titanium tungsten phosphide (TiWP2) (No. 164), neutral Ti vacancy, 36-atom cell, chemical potentials of the pure elements by AM05 (remark: doubtful: it includes the strain energy of another functional's geometry) => defect formation enthalpy ΔHf 3.7 eV
VMo8 (I4/mmm), neutral V-on-Mo antisite (next to 8 Mo), 27-atom cell, Mo-rich by PET-OMAD-S (machine-learned potential) => defect formation enthalpy ΔHf 0.0 eV
Sc8N5 (R-3m), neutral Sc interstitial, 52-atom cell, Sc-rich by r2SCAN-L (remark: doubtful: it includes the strain energy of another functional's geometry) => defect formation enthalpy ΔHf 5.0 eV
B1 Co1 N1 Sc1 (No. 129), neutral O interstitial defect, 32-atom cell, chemical potentials of the pure elements by HSE06 (remark: doubtful: it includes the strain energy of another functional's geometry) => defect formation enthalpy ΔHf 1.3 eV
Ge5 S2 Se2 Te1 (No. 8), neutral antisite Te on the Se sublattice (site 2 of 2), 30-atom cell, chemical potentials of the pure elements by r2SCAN (remark: doubtful: it includes the strain energy of another functional's geometry) => defect formation enthalpy ΔHf 0.5 eV
Ta2WCo9 (P4/mmm), neutral Ta vacancy, 48-atom cell, from the pure elements by r2SCAN+rVV10 (remark: doubtful: it includes the strain energy of another functional's geometry) => defect formation enthalpy ΔHf 2.4 eV
BaMg2Au2 (I4/mmm), neutral Au vacancy, 25-atom cell, from the pure elements by HSE06 (remark: doubtful: it includes the strain energy of another functional's geometry) => defect formation enthalpy ΔHf 1.6 eV
hafnium zirconium titanium telluride (HfZrTiTe6) (No. 156), neutral Te vacancy (site 1 of 6), 36-atom cell, chemical potentials of the pure elements by optB88-vdW (remark: doubtful: it includes the strain energy of another functional's geometry) => defect formation enthalpy ΔHf 3.0 eV
P3 Te4 Y8 Zn1 (No. 166), neutral native P interstitial, 32-atom cell, chemical potentials of the pure elements by PET-MAD-S 1.6 (machine-learned potential) => defect formation enthalpy ΔHf -1.2 eV
TiIrCuAl6 intermetallic (No. 99), neutral antisite Ti on the Ir sublattice, 36-atom cell, chemical potentials of the pure elements by LDA => defect formation enthalpy ΔHf 2.8 eV
zirconium titanium nickel silicide (ZrTi2NiSi4) (No. 6), neutral Ni vacancy, 32-atom cell, chemical potentials of the pure elements by PBEsol => defect formation enthalpy ΔHf 1.3 eV
strontium scandium palladium phosphide (Sr2ScPd7P3) (No. 119), neutral P vacancy (4-fold site), 26-atom cell, chemical potentials of the pure elements by HSE06 (remark: doubtful: it includes the strain energy of another functional's geometry) => defect formation enthalpy ΔHf 2.7 eV